According to BEEF-vdW on rev-vdW-DF2 geometries, an ordered monolayer of the phosphonic acid C6H7O3P (R-PO(OH)2 → RPO3* + H2, R = phenyl) on bare Cu(111) (remark: this kind of calculation missed its lab check; at one density or more, includes a rearrangement of the surface; at one density or more, without spin, though the layer may be magnetic) has a SAM packing density with the lowest energy per adsorbate (3.64 vs 4.55 vs 5.21) of 4.55 molecules/nm². At the BEEF-vdW on rev-vdW-DF2 geometries level, an ordered monolayer of the sulfonic acid C18H38O3S (R-SO3H → RSO3* + H*, R = octadecyl, H* on a surface anion) on unmodified HfO₂(1̄11) in the monoclinic phase (remark: this kind of calculation missed its lab check) shows an energetically most favourable coverage on a per-molecule basis, of 2.29 and 4.58 of 2.29 molecules/nm².